{"compound": "Rh5Ga2As", "space_group": "Pbam", "system": "neutral Rh vacancy (next to 2 As, 4 Ga and 8 Rh), 32-atom cell, from the pure elements", "method": "SevenNet-0 (machine-learned potential)", "formation energy [eV]": 0.86}
{"compound": "In2GaAlO6", "space_group": "P-6m2", "system": "neutral O vacancy (next to 3 Al), 30-atom cell, from the pure elements", "method": "PBE+D3(BJ)", "remark": "doubtful: it includes the strain energy of another functional's geometry", "formation energy [eV]": 6.28}
{"compound": "monoclinic titanium orthosilicate", "space_group": "P2", "system": "V_Ti[0] (site 2 of 2), vs. pure elements, 36 atoms/cell", "method": "RPBE", "remark": "doubtful: it includes the strain energy of another functional's geometry", "formation energy [eV]": 16.09}
{"compound": "orthorhombic SiGe", "space_group": "Pmma", "system": "Si_Ge[0], supercell size: 32 atoms, chemical potential limit: Si-rich", "method": "AM05", "remark": "doubtful: it includes the strain energy of another functional's geometry", "formation energy [eV]": 0.00}
{"compound": "monoclinic BaTa3O6", "space_group": "Cm", "system": "V_Ta[0], vs. pure elements, 30 atoms/cell", "method": "r2SCAN", "remark": "doubtful: it includes the strain energy of another functional's geometry", "formation energy [eV]": -0.12}
{"compound": "orthorhombic NbW2MoS8", "space_group": "Pmm2", "system": "O_i[0], vs. pure elements, 24 atoms/cell", "method": "r²SCAN+rVV10", "remark": "doubtful: it includes the strain energy of another functional's geometry", "formation energy [eV]": 0.83}
{"compound": "orthorhombic Ge3Si3N8", "space_group": "Imm2", "system": "V_N[0] (site 2 of 4), vs. pure elements, 28 atoms/cell", "method": "PET-OMat-S (machine-learned potential)", "formation energy [eV]": 1.98}
{"compound": "hexagonal NbWMo2Se8", "space_group": "P-6m2", "system": "W_Se[0] (site 4 of 4), vs. pure elements, 36 atoms/cell", "method": "MACE-MPA-0 (machine-learned potential)", "remark": "doubtful: it includes the strain energy of another functional's geometry", "formation energy [eV]": 4.54}
{"compound": "trigonal In3AsSb2", "space_group": "P-3m1", "system": "As_In[0] (next to 6 Sb), vs. pure elements, 24 atoms/cell", "method": "r²SCAN+rVV10", "remark": "doubtful: it includes the strain energy of another functional's geometry", "formation energy [eV]": 0.30}
{"compound": "Mg3ZnO4", "space_group": "Pm-3m", "system": "neutral Mg vacancy, 32-atom cell, from the pure elements", "method": "PBEsol", "formation energy [eV]": 7.57}
{"compound": "monoclinic Ge2SiC", "space_group": "Cm", "system": "V_Ge[0] (next to 4 Ge), vs. pure elements, 32 atoms/cell", "method": "optB88-vdW", "remark": "doubtful: it includes the strain energy of another functional's geometry", "formation energy [eV]": -0.16}
{"compound": "hexagonal K2Hg2BiSb", "space_group": "P-6m2", "system": "Bi_Sb[0], vs. pure elements, 24 atoms/cell", "method": "MACE-MPA-0 (machine-learned potential)", "formation energy [eV]": 0.19}